LAK predicts that SnGe₃ (space group R3m, no. 160) (+0.5% biaxial strain in the (0001) plane) has an electronic density of states near the Fermi level (within about 0.2 eV) of 0.022 states/eV per atom. rev-vdW-DF2 predicts that a sheet of TaMoSe4 (+3% uniaxial strain in its plane, at right angles to a shortest lattice vector, other dimensions held) has an electronic density of states near the Fermi level (within about 0.2 eV) of 0.550 states/eV per atom. LDA gives CoNiAu₂Sn₄ (space group P2/m, no. 10) (+3% biaxial strain in the (100) plane) an electronic density of states near the Fermi level (within about 0.2 eV) of 0.536 states/eV per atom. PBEsol predicts that MnCo₃Pt₂Pd₂ (space group Pmmm, no. 47) has an electronic density of states near the Fermi level (within about 0.2 eV) of 1.494 states/eV per atom, a spin polarization near the Fermi level of -29.95 % and a maximum site-projected spin moment of 2.740 Bohr magnetons. PBE gives AgCu₂Al₃ (space group P4/mmm, no. 123) (on the lattice of CoCu2Al3) an electronic density of states near the Fermi level (within about 0.2 eV) of 0.278 states/eV per atom. PBEsol predicts that rock-salt LaS (space group Fm-3m) has an electronic density of states near the Fermi level (within about 0.2 eV) of 0.539 states/eV per atom, an average Fermi velocity of 7.333 10⁵ m/s, a G_VRH of 43.60 GPa, an aggregate Young's modulus Y (VRH) of 112.7 GPa, a C11 of 223.0 GPa and a C12 of 24.10 GPa. revPBE predicts that hexagonal Sb₂Te (space group P-3m1, no. 164) (-0.5% biaxial strain in the (0001) plane) (remark: doubtful) has an electronic density of states near the Fermi level (within about 0.2 eV) of 0.090 states/eV per atom. PBEsol predicts that AuNi₂ (space group Immm, no. 71) (on the lattice of PtNi2) has an electronic density of states near the Fermi level (within about 0.2 eV) of 1.612 states/eV per atom, an average Fermi velocity of 2.341 10⁵ m/s, a spin polarization near the Fermi level of -75.09 %, a maximum site-projected spin moment of 0.455 Bohr magnetons, an orientationally averaged unscreened plasma frequency of 5.990 eV and a ⟨ρλ⟩ (orientational average) of 5.450 10⁻¹⁶ Ω m². SCAN predicts that PbZn₂PBi (space group P4mm, no. 99) (remark: doubtful) has an electronic density of states near the Fermi level (within about 0.2 eV) of 0.385 states/eV per atom. WC gives tetragonal Mo₂N an electronic density of states near the Fermi level (within about 0.2 eV) of 0.717 states/eV per atom. PBEsol gives PdCr2RuP4 (space group P-3m1) an electronic density of states near the Fermi level (within about 0.2 eV) of 0.570 states/eV per atom. PBE+U+D3(BJ) predicts that CuAlO₂ (space group P4/mmm, no. 123) has an electronic density of states near the Fermi level (within about 0.2 eV) of 0.113 states/eV per atom. rev-vdW-DF2 gives WSn₂S₃Se₃ (space group P3m1, no. 156) an electronic density of states near the Fermi level (within about 0.2 eV) of 0.222 states/eV per atom. PBEsol gives ReZn (space group Pm-3m, no. 221) (on the lattice of MnZn) an electronic density of states near the Fermi level (within about 0.2 eV) of 0.724 states/eV per atom and an average Fermi velocity of 6.315 10⁵ m/s. LDA gives Os (space group P63/mmc) (+2% uniaxial strain along [11-20], other dimensions held) an electronic density of states near the Fermi level (within about 0.2 eV) of 0.579 states/eV per atom, an average Fermi velocity of 7.928 10⁵ m/s, a strain energy of 12.31 meV/atom and a σ_uniaxial (tensile > 0) of 14.71 GPa. MS2 gives NbSiC₂ (space group R3m, no. 160) an electronic density of states near the Fermi level (within about 0.2 eV) of 0.440 states/eV per atom and an average Fermi velocity of 3.389 10⁵ m/s. PBE gives Ti₄GaC₂Bi (space group P-6m2, no. 187) (+1.5% uniaxial strain along [0001]) an electronic density of states near the Fermi level (within about 0.2 eV) of 0.491 states/eV per atom, a strain energy of 2.088 meV/atom and a σ_uniaxial (tensile > 0) of 2.821 GPa. r2SCAN predicts that ZnGeN₂ (space group P-6m2, no. 187) (on the lattice of ZnSiN2) has an electronic density of states near the Fermi level (within about 0.2 eV) of 0.263 states/eV per atom and an average Fermi velocity of 4.400 10⁵ m/s. r2SCAN gives CuAgInSn (space group P3m1, no. 156) (+3% biaxial strain in the (10-10) plane) an electronic density of states near the Fermi level (within about 0.2 eV) of 0.359 states/eV per atom and an average Fermi velocity of 9.719 10⁵ m/s. RPBE gives YAl2 (space group Fd-3m) (on the lattice of CaAl2) an electronic density of states near the Fermi level (within about 0.2 eV) of 0.590 states/eV per atom. PBE predicts that Ti₄VCN₄ (space group R3m, no. 160) has an electronic density of states near the Fermi level (within about 0.2 eV) of 0.468 states/eV per atom. r2SCAN gives Sn₄SiGe₅ (space group Imm2, no. 44) (+3% biaxial strain in the (001) plane) an electronic density of states near the Fermi level (within about 0.2 eV) of 0.059 states/eV per atom, a strain energy of 14.47 meV/atom and an average in-plane normal stress (+ tensile, − compressive) of 2.722 GPa. revPBE gives La₂TiFeO₆ (space group P4/mmm, no. 123) an electronic density of states near the Fermi level (within about 0.2 eV) of 0.393 states/eV per atom and a spin polarization near the Fermi level of -57.65 %. LDA predicts that Sn₄C₃Ge (space group P3m1, no. 156) has an electronic density of states near the Fermi level (within about 0.2 eV) of 0.264 states/eV per atom.